First-principles data

With RPBE ΔSCF on r²SCAN+rVV10 geometries, we obtain for a surface N atom (bonded to 5 Ti, and to In of the adsorbate; 0.1 Å below the adsorbate-free surface's top heavy atom) beside the adsorbed product of the step InMe3 → InMe2* + Me* on pristine TiN (100) facet (surface concentration Γ = 0.86 nm⁻²) (remark: its lab check passed, but had no case like this; the product may have lower forms) a core-level N 1s binding energy (from the Fermi level, calibrated to one measured line) of 396.90 eV and a core-level N 1s binding-energy shift (relative to the substrate's own line) of -0.32 eV.
Calculations on an N atom (in C2H6N; bonded to 2 C, and to Al of the surface) of reacted ZrCp(NMe2)3 (split into C9H17N2Zr (on Al and N) and C2H6N (on Al)) on pristine AlN (10-10) facet (surface concentration Γ = 0.59 nm⁻²) with r²SCAN ΔSCF on r²SCAN+rVV10 geometries (remark: its lab check passed, but had no case like this; other products may be lower) yield a core-level N 1s binding energy (from the vacuum level of the adsorbate-free surface, calibrated to one measured line) of 402.34 eV, a core-level N 1s binding-energy shift (relative to the substrate's own line) of 1.23 eV, an initial-state part of the N 1s shift (relative to the substrate's own line) of 0.51 eV and a final-state (screening) part of the N 1s shift (relative to the substrate's own line) of 0.72 eV.
Calculations on an N atom (bonded to 2 C and Si) of intact adsorbed SiH(NMe2)3 on OH-terminated m-ZrO<sub>2</sub>(-111) (4.5 bridging OH nm⁻²) (surface concentration Γ = 0.75 nm⁻²) with PBEsol ΔSCF on r²SCAN+rVV10 geometries (remark: its lab check passed, but had no case like this; a bond of the surface opens) yield a core-level N 1s binding energy (from the vacuum level of the adsorbate-free surface, calibrated to one measured line) of 403.95 eV.
With HSE06 ΔSCF on r²SCAN+rVV10 geometries, we obtain for an N atom (in C12H30N4W; bonded to C and W, and to Hf of the surface) of reacted W(NtBu)2(NMe2)2 (turned into C12H31N4OW (with OH from the slab, on Hf and O)) on hydroxylated m-HfO<sub>2</sub>(-111) with terminal and bridging OH coverages of 2.3 and 2.3 nm⁻² (surface concentration Γ = 0.57 nm⁻²) (remark: its lab check passed, but had no case like this; other products may be lower) a core-level N 1s binding energy (from the vacuum level of the adsorbate-free surface, calibrated to one measured line) of 401.87 eV.
With HSE06 ΔSCF on r²SCAN+rVV10 geometries, we obtain for an N atom (in a molecule with no bond to the surface; bonded to 2 C and Zr; one of 4 alike) of intact adsorbed Zr(NMe2)4 on α-cristobalite SiO2(101) with 2.4 OSiMe3 and 2.4 OH per nm² (coverage 0.61 per nm²) (remark: its lab check passed, but had no case like this; one of several forms of this termination) a core-level N 1s binding energy (from the vacuum level of the adsorbate-free surface, calibrated to one measured line) of 402.06 eV.
Calculations on an N atom (bonded to 1 N at 1.40 Å and 4 Ti at 1.99 to 2.15 Å; 2.4 Å from the defect's centre; 0.4 Å into the electrode from the electrode's outer plane) at interstitial F (2.3 Å into the electrode from the electrode's outer plane) in a stack of HfO<sub>2</sub> (monoclinic, (010) orientation) between TiN(001) electrode layers with r²SCAN ΔSCF (remark: atoms' shifts narrowly missed their lab check; one small model of the interface; the stack has a lower, rebuilt form; includes a wider rearrangement of the stack; atoms move off their sites) yield a core-level N 1s binding energy (from the Fermi level, calibrated to one measured line) of 398.08 eV and a core-level N 1s binding-energy shift (relative to the mean line inside the electrode without the defect) of 1.04 eV.
Calculations on an N atom (in C8H23N2Si; bonded to H, 2 C and Si; donating an H bond to O) of reacted SiH2(NEt2)2 (turned into C8H23N2Si (with H from the slab, on Ga and O)) on amorphous InGaZnO<sub>4</sub> with a surface OH density of 6.9 nm⁻² (surface concentration Γ = 0.43 nm⁻²) with PBEsol ΔSCF on r²SCAN+rVV10 geometries (remark: its lab check passed, but had no case like this; one small patch, and a learned potential made the glass; the surface is metastable, as it has a lower form; other products may be lower) yield a core-level N 1s binding energy (from the vacuum level of the adsorbate-free surface, calibrated to one measured line) of 404.46 eV.
Calculations on an N atom (bonded to 3 Si, and to Si of the surface) of intact adsorbed trisilylamine on (100)-oriented Si<sub>0.5</sub>Ge<sub>0.5</sub> with a bare surface (tilted dimers, p(2×2) superstructure) (surface concentration Γ = 0.82 nm⁻²) with r²SCAN ΔSCF on r²SCAN+rVV10 geometries (remark: its lab check passed, but had no case like this; one random arrangement of the alloy; at best metastable, as a reacted form is lower) yield a core-level N 1s binding energy (from the vacuum level of the adsorbate-free surface, calibrated to one measured line) of 404.15 eV.
With HSE06 ΔSCF on r²SCAN+rVV10 geometries, we obtain for an N atom (bonded to 2 C and Sn; one of 2 alike) of intact adsorbed Sn(NMe2)4 on clean Ge(100)-p(2×2) surface with asymmetric dimers (surface concentration Γ = 0.78 nm⁻²) (remark: its lab check passed, but had no case like this; at best metastable, as a reacted form is lower; less sure, as electrons probably drifted into a level that the hole pulls down) a core-level N 1s binding energy (from the vacuum level of the adsorbate-free surface, calibrated to one measured line) of 403.37 eV.
With PBEsol ΔSCF on r²SCAN+rVV10 geometries, we obtain for an N atom (bonded to 2 C and Zr; one of 2 alike) of intact adsorbed Zr(NMe2)4 on pristine GaAs (110) facet (surface concentration Γ = 0.74 nm⁻²) (remark: its lab check passed, but had no case like this) a core-level N 1s binding energy (from the vacuum level of the adsorbate-free surface, calibrated to one measured line) of 403.33 eV.
With r²SCAN ΔSCF on r²SCAN+rVV10 geometries, we obtain for an N atom (bonded to 2 C and Hf; one of 3 alike) of intact adsorbed Hf(NEtMe)4 on amorphous Al<sub>2</sub>O<sub>3</sub> with a surface OH density of 7.2 nm⁻² (surface concentration Γ = 0.45 nm⁻²) (remark: its lab check passed, but had no case like this; one small patch, and a learned potential made the glass; the surface is metastable, as it has a lower form; at best metastable, as a reacted form is lower) a core-level N 1s binding energy (from the vacuum level of the adsorbate-free surface, calibrated to one measured line) of 402.88 eV.
With PBEsol ΔSCF on r²SCAN+rVV10 geometries, we obtain for an N atom (bonded to 2 C and Si, and to Ti of the surface; one of 2 alike) of intact adsorbed SiH(NMe2)3 on clean anatase TiO<sub>2</sub>(101) surface (surface concentration Γ = 0.86 nm⁻²) (remark: its lab check passed, but had no case like this; at best metastable, as a reacted form is lower) a core-level N 1s binding energy (from the vacuum level of the adsorbate-free surface, calibrated to one measured line) of 404.68 eV.